Calculated properties

- Mg3O4Zn (#156), -1.5% (11-20) biaxial strain: PBE0 computed minimum direct band gap 4.673 eV
- CGeSi2 (#115): rev-vdW-DF2 cell volume per atom 15.4 A^3/atom
- Ge2SSe (#123), P = 2 GPa: PET-MAD-S 1.6 (machine-learned potential) cell volume per atom 20.5 A^3/atom
- VMoO5, sheet, +2% uniaxial strain in its plane, at right angles to a shortest lattice vector, other dimensions held: DFT (PBEsol) average DOS within approximately ±0.2 eV of the Fermi level 0.219 states/eV per atom, spin polarization near the Fermi level 26.19 %, total energy per atom referenced to zero strain 2.106 meV/atom, in-plane uniaxial stress (+ tensile, − compressive) 1.226 N/m
- In3GaPAs3 (Pmm2): DFT (PBEsol) cell volume per atom 26.0 A^3/atom
- AsB3 (#8): rVV10 heat of formation 0.64 eV/atom
- HfSe8Sn3 (#121): SevenNet-l3i5 (machine-learned potential) cell volume per atom 26.2 A^3/atom
- CoGa2Li (#225): SevenNet-0 (machine-learned potential) Voigt–Reuss–Hill shear modulus 18.12 GPa, Young's modulus (Voigt–Reuss–Hill average) 51.42 GPa, elastic stiffness constant C11 112.0 GPa, elastic stiffness constant C12 101.9 GPa, elastic stiffness constant C44 39.41 GPa, Poisson's ratio νH in the Hill approximation 0.419